Compound, Space group, Case, Theory, Average screening contribution to the Zr 3d5/2 shift [eV]
AuZrN₂, P6₃/mmc, element: Zr, DFT-r2SCAN, 0.96